Calculations on monoclinic HgPtS2 (space group C2/m) with r2SCAN+rVV10 yield an elastic shear modulus of 13.8 GPa and a Young's modulus E of 37.3 GPa.
Calculations on cubic ZnNi3O4 (space group Pm-3m) with r²SCAN yield an elastic shear modulus of 95 GPa and a Young's modulus E of 248 GPa.
Calculations on orthorhombic EuRe4Si2 (space group Cmmm) with GGA-PBE yield an elastic shear modulus of 94 GPa and a Young's modulus E of 236 GPa.
With r²SCAN, we obtain for hexagonal Gd2CI (space group P63/mmc) an elastic shear modulus of 44.8 GPa and a Young's modulus E of 110 GPa.
With r²SCAN, we obtain for LaRhTl5 (space group P4/mmm) an elastic shear modulus of 27.9 GPa and a Young's modulus E of 73 GPa.
Calculations on cubic Ni3Ga (space group Pm-3m) with r²SCAN yield an elastic shear modulus of 91 GPa and a Young's modulus E of 237 GPa.
With r2SCAN+rVV10, we obtain for triclinic W4Si8N16Se3 (space group P-1) an elastic shear modulus of 50 GPa and a Young's modulus E of 124 GPa.
Measurements on InSb (F-43m) find a shear modulus of 23 GPa (isotropic average) and a Young's modulus of 61.9 GPa (zincblende, isotropic polycrystal average). With r2SCAN+rVV10, we obtain for InSb-I an elastic shear modulus of 22 GPa and a Young's modulus E of 58 GPa.
Calculations on tetragonal Ce2CdN2Te2 (space group P42/nmc) with r2SCAN+rVV10 yield an elastic shear modulus of 32 GPa and a Young's modulus E of 84 GPa.
Calculations on triclinic Tl3InTe3 (space group P-1) with r2SCAN+rVV10 yield an elastic shear modulus of 8.9 GPa and a Young's modulus E of 23.3 GPa.
Calculations on beta-NaFeO2-type LiGaSe2 with r²SCAN yield an elastic shear modulus of 19.4 GPa and a Young's modulus E of 50 GPa.
Calculations on tetragonal Pb2PuO4 (space group P4/nmm) with r2SCAN+rVV10 yield an elastic shear modulus of 34 GPa and a Young's modulus E of 83 GPa.
Calculations on Zr3O4S2 (space group I4/mmm) with GGA-PBE yield an elastic shear modulus of 96 GPa and a Young's modulus E of 245 GPa.
With r²SCAN, we obtain for KSb(PO4)2 (space group R-3) an elastic shear modulus of 29 GPa and a Young's modulus E of 66 GPa.
Calculations on cubic Sr2VSiO6 (space group Fm-3m) (spin polarisation off) with r²SCAN yield an elastic shear modulus of 137 GPa and a Young's modulus E of 338 GPa.
Calculations on orthorhombic V3CoB4 (space group Immm) with GGA-PBE yield an elastic shear modulus of 143.1 GPa and a Young's modulus E of 357 GPa.
Calculations on MoHg2P2S2 (space group P3m1) with r2SCAN+rVV10 yield an elastic shear modulus of 19 GPa and a Young's modulus E of 50 GPa.
With r2SCAN+rVV10, we obtain for Ba2GdCl7 (space group P21/c) an elastic shear modulus of 16 GPa and a Young's modulus E of 42 GPa.
Calculations on orthorhombic PbCN2 (space group Pnma) with r2SCAN+rVV10 yield an elastic shear modulus of 15 GPa and a Young's modulus E of 40 GPa.
Calculations on orthorhombic KBi2CuS4 (space group Cmcm) with r2SCAN+rVV10 yield an elastic shear modulus of 24 GPa and a Young's modulus E of 61 GPa.
With GGA-PBE, we obtain for GdAu2In (space group Fm-3m) an elastic shear modulus of 20 GPa and a Young's modulus E of 55 GPa.
Calculations on MoMnAs2 (space group P63/mmc) with r²SCAN yield an elastic shear modulus of 60 GPa and a Young's modulus E of 152 GPa.
Calculations on RhAuSnBi3 (space group Cm) with r²SCAN yield an elastic shear modulus of 19 GPa and a Young's modulus E of 50 GPa.
Calculations on HfBe2 (space group P6/mmm) with r²SCAN yield an elastic shear modulus of 110.8 GPa and a Young's modulus E of 259 GPa.
Calculations on orthorhombic ScPtGa2 (space group Cmcm) with r²SCAN yield an elastic shear modulus of 59 GPa and a Young's modulus E of 153 GPa.
With GGA-PBE, we obtain for GdSiB (space group P-6m2) an elastic shear modulus of 108 GPa and a Young's modulus E of 252 GPa.
With r²SCAN, we obtain for orthorhombic InIr2PS3 (space group Ima2) an elastic shear modulus of 47 GPa and a Young's modulus E of 125 GPa.
With r²SCAN, we obtain for orthorhombic VB4 (space group Pnnm) an elastic shear modulus of 243.8 GPa and a Young's modulus E of 541 GPa.
In experiments on GeO2 (P42/mnm), the shear modulus is 150.8 GPa (rutile structure, 298 K, isotropic average) and the Young's modulus is 378 GPa (tetragonal, isotropic average). With r²SCAN, we obtain for tetragonal GeO2 an elastic shear modulus of 149 GPa and a Young's modulus E of 373 GPa.
With r²SCAN, we obtain for trigonal NiCu6Sn2 (space group P3m1) an elastic shear modulus of 34 GPa and a Young's modulus E of 96 GPa.
With r²SCAN, we obtain for trigonal Ti2HO (space group P-3m1) an elastic shear modulus of 92 GPa and a Young's modulus E of 240 GPa.
Calculations on rhombohedral Lu3Zn2P3S2 (space group R3m) (spin polarisation off) with r2SCAN+rVV10 yield an elastic shear modulus of 48 GPa and a Young's modulus E of 122 GPa.